Calculations on the reaction Al(CH3)2BrCl* → Al(CH3)2Br* + Cl* on Al-terminated D023-ZrAl3(110) with RPBE//rev-vdW-DF2 (remark: this method puts whole depositions too far uphill) yield a ΔE_rxn (species adsorbed separately) of -0.19 eV.
Calculations on the recoil ejection of O from the surface of W(110) + 0.5 ML O (3-fold hollow, 2×1) (initial kinetic energy 8.207 eV on the highest O atom (O-W bonds to the surface: 3), velocity 25° from the outward normal at a random open azimuth, 1.13 nm² cell, 0 K, one trajectory) with r2SCAN molecular dynamics yield an O kinetic energy perpendicular to the surface at 6.62 fs of 4.86 eV, an O kinetic energy perpendicular to the surface at 13.71 fs of 2.47 eV, an O kinetic energy perpendicular to the surface at 25.24 fs of 1.17 eV, an O kinetic energy perpendicular to the surface at 40.36 fs of 0.58 eV, an O kinetic energy perpendicular to the surface at 61.8 fs of 0.37 eV and an O kinetic energy perpendicular to the surface at 88.57 fs of 0.31 eV.
With HSE06 ΔSCF on r2SCAN+rVV10 geometries, we obtain for an N atom (in a molecule with no bond to the surface; bonded to 2 C and Hf; one of 3 alike) of intact adsorbed HfCp(NMe2)3 on am-SiO2 with a surface OH concentration of 4.1 per nm² (at a coverage of 0.69/nm²) (remark: not checked against measurements; one small patch, and a learned potential made the glass; the surface is metastable, as it has a lower form; at best metastable, as a reacted form is lower) a nitrogen 1s core-electron binding-energy shift relative to N bonded to 2 C and Hf in gaseous HfCp(NMe2)3, averaged over 3 such atoms of 0.62 eV.
Calculations on the product-side complex Cu(acac)Cl···SiCl3OC(CH3)(CHC(CH3)(O)) formed in the gas-phase ligand exchange of Cu(acac)2 with SiCl4 (doublet; acac: acetylacetonate) with PW6B95-D3(BJ)//ωB97X-D3(BJ) (remark: not checked against measurements) yield a H(298 K) − ΣH(free reactants, 298 K) of -26.6 kJ mol⁻¹.
Calculations on the point defect Ru(Ge) in tetragonal germanium dioxide (charge 0, spin 1, about D2h symmetry, nucleus: O with 3 Ge at 1.88 to 1.91 Å, 3.93 Å from the atom with the most spin, mean of 8 alike) with hybrid DFT (HSE06) yield an isotropic hyperfine interaction with the oxygen-17 nucleus of -0.89 MHz, a ¹⁷O dipolar hyperfine coupling T (A∥ = a_iso + 2T) of -0.39 MHz, an electric quadrupole interaction constant eQV_zz/h of O-17 of 8.00 MHz, an EFG asymmetry parameter η of 0.09, a ∫(ρ↑ − ρ↓) dV over the atom's Voronoi cell of 0.003 electrons and a spin-up minus spin-down p occupation in the atom's PAW sphere of 0.002 electrons.
Calculations on Ga(Si)–Cl(C) in 4H-silicon carbide (4H polytype, charge +1, spin 1/2, on the hexagonal site of C and the hexagonal site of Si, about Cs symmetry, nucleus: Si with 4 C at 1.88 to 1.90 Å and 1 Si at 2.63 Å, 2.63 Å from the atom with the most spin, mean of 2 alike) with hybrid DFT (HSE06) (remark: the isotropic part lacks core polarization) yield a weakest principal silicon-29 hyperfine coupling of -26.6 MHz, a ²⁹Si principal hyperfine coupling constant (intermediate in magnitude) of -26.8 MHz and a ²⁹Si A-tensor eigenvalue of greatest magnitude of -29.9 MHz.
Calculations on solid Mg(C11H25N2Si)2 (C11H25N2Si has SMILES CC(C)[N-][Si](C)(C)CN1CCCCC1) (molecular crystal, space group P21/c, Z = 4 in the primitive cell) with r2SCAN-D4//rev-vdW-DF2 (remark: the same calculation in rev-vdW-DF2 missed its lab check on differences between like compounds) yield a ΔE_sub (static, no vibrations) of 127.1 kJ mol⁻¹, a heat of sublimation at 298 K (approximated as static energy − 2RT) of 122.1 kJ mol⁻¹ and a D4 term of the sublimation energy excluding zero-point and thermal effects of 91.7 kJ mol⁻¹.
Calculations on an ordered monolayer of the sulfonic acid C18H38O3S (R-SO3H → RSO3* + H*, R = octadecyl, H* on a surface anion) on bare β-Ga2O3(010) with r2SCAN+rVV10 on rev-vdW-DF2 geometries (remark: this kind of calculation missed its lab check) yield a grafting density giving the lowest per-molecule energy (of 1.46, 2.91 and 4.37) of 1.46 molecules/nm².
Calculations on LiIr3 in Imm2, No. 44 (single-crystalline, (101) top surface, I ∥ [11-1], specularity parameter p = 0 at all surfaces) with r2SCAN + a Boltzmann size-effect model (remark: not checked against measurements; its bulk resistivity comes from a calculation that missed its lab check) yield an electrical resistivity at T = 295 K for a square cross-section interconnect line with 5 nm width of 42.4 μΩ-cm, an electrical resistivity at T = 295 K for a square cross-section interconnect line with 10 nm width of 31.2 μΩ-cm and an electrical resistivity at T = 295 K for a square cross-section interconnect line with 20 nm width of 25.7 μΩ-cm.
Calculations on Sn(Ga)–S(As) in GaAs (gallium arsenide) (defect charge of 0) with DFT (r2SCAN) yield a mean QTAIM charge q(Ga) of 3 atoms 2.7 Å from the centre of the defect of 0.77 e, a mean QTAIM charge q(As) of 3 atoms 3.8 Å from the centre of the defect of -0.70 e, a mean QTAIM charge q(As) of 2 atoms 4.0 Å from the centre of the defect of -0.67 e, a mean QTAIM charge q(As) of 3 atoms 4.4 Å from the centre of the defect of -0.64 e, a mean QTAIM charge q(Ga) of 2 atoms 5.0 Å from the centre of the defect of 0.67 e and a Bader atomic charge at a single Ga site (distance to defect centre: 5.1 Å) of 0.67 e.
Calculations on a surface O atom (bonded to H and 3 Hf; donating an H bond to Cl; 1.1 Å below the adsorbate-free surface's top heavy atom) beside reacted SiMe2Cl2 (split into C2H6ClSi (on Hf and O) and Cl (on Hf)) on hydroxylated monoclinic HfO2(-111) surface (2.3 terminal OH/nm², 2.3 bridging OH/nm²) (at a coverage of 0.76/nm²) with r2SCAN on r2SCAN+rVV10 geometries (remark: other products may be lower) yield a ground-state q_Bader(O) of -1.38 e and a Bader charge of O with the core hole (hole charge included) of -0.89 e.
With B3LYP-D4/C-PCM, we obtain for the first transition state in the aqueous cleavage of the Si-N bond of Si(NHSiH3)2(NH2)-NH2 (a cluster model of silicon nitride) by H2F3⁻ (3 further explicit waters, etchant at 1 mol/L, associative path; at this point: Si-F forms) a Si–N distance to the leaving group of 1.843 Å, a magnitude of the unstable-mode frequency of 83 cm^-1, a forming Si–F bond distance of 2.435 Å and an entering group–reaction centre–leaving group angle of 75 degrees.
Calculations on a Ga atom (with a share of the trapped electrons; neighbours O at 1.90, 1.94 and 2.16 Å; nearest metal Ga at 2.62 Å; 3.17 Å from the defect) at interstitial H (charge -1; as a hydroxyl; nearest metals Ga at 2.5 Å, In at 2.6 Å, Ga at 2.8 Å, In at 2.9 Å and Ga at 2.9 Å) in a-In-Ga-O (cation ratio In:Ga = 1:2) with DFT (r2SCAN) (remark: not checked against measurements; a learned potential made the glass; metals trap two of the electrons, and in HSE06 such forms are almost never as stable as charge +1; includes a lasting rearrangement of the glass; without the cell's charged background, about 0.2 eV higher per unit of positive charge; with the core hole its sign may differ) yield an initial-state Ga 1s binding energy relative to the average for gallium in the defect-free film of 0.15 eV and an initial-state Ga 1s core-level binding energy shift relative to the same atom in the defect-free structure of -0.23 eV.
Calculations on substitutional Mn replacing one Ti atom at a depth of 0.2 Å beneath the TiN(100) surface with BEEF-vdW on rescaled rev-vdW-DF2 geometries (remark: the same calculation in rev-vdW-DF2 missed its lab check on pure metals) yield a ΔE_subst with atomic Mn(g) as source and Ti(s) as sink of -0.51 eV and an impurity segregation energy, E(this site) − E(same site type 4.2 Å deep) of -0.36 eV.
With harmonic transition-state theory on rev-vdW-DF2, we obtain for the reaction CH3CH2CH2CH3* → CH3CH2CH2CH2* + H* on Si-terminated HfSi(210) (axes b < c < a) (remark: this method missed its lab check on barriers) a log10(k1/s⁻¹), forward step, T = 200 °C of 2.9, a log10(k1/s⁻¹), forward step, T = 300 °C of 4.5, a log10(k1/s⁻¹), forward step, T = 400 °C of 5.6, a log₁₀(k_−1/s⁻¹), reverse step, per site with θ = 1 for each reacting adsorbate, T = 300 °C of 9.4 and a log10 γ at 300 °C, γ = reaction probability per gas-surface collision of -7.0.
Calculations on one Al adatom at the A step of Re(0001), the step with a square microfacet with transition-state theory on PBEsol with r2SCAN+rVV10's prefactor (remark: the same calculation in r2SCAN+rVV10 missed its lab check on barriers; only a scale, as the barrier is under 3 kT) yield a single-path rate of terrace migration by hopping at 250 °C of 2.4e+11 s⁻¹ and a single-path rate of terrace migration by hopping at 400 °C of 4.3e+11 s⁻¹.